DFT results

| Crystal | Symmetry | measured | Theory | Incompressibility [GPa] |
|---|---|---|---|---|
| wollastonite-2M (calcium metasilicate) | - | CaSiO3 (perovskite, Pm-3m): bulk modulus = 246 GPa (from high-pressure compression data, K0' = 4, not quenchable) | r2SCAN | 103 |
| YIr₂P | I4₁/amd | - | PBEsol | 202 |
| Mg3Ta2O8 | I41/a | - | r2SCAN | 119 |
| BiScSe3 | P21/m | - | r2SCAN+rVV10 | 38 |
| Hg4ZnSe5 | R3m | - | r2SCAN+rVV10 | 55 |
| Cr₂Si₂O₇ | C2/m | - | r2SCAN+U+rVV10 | 197 |
| Zn₄BeS₅ | I-4m2 | - | r2SCAN+rVV10 | 85 |
| ScZrOsIr | F-43m | - | r2SCAN | 199 |
| CaMg₁₄MnO₁₆ | P4/mmm | - | r2SCAN+U | 161 |
| Pt₂SnBi₃ | R-3 | - | r2SCAN+rVV10 | 98 |
| Mn₃AlC | Pm-3m | - | PBEsol | 239 |
| GaAlO₃ | Pna2₁ | - | r2SCAN | 210 |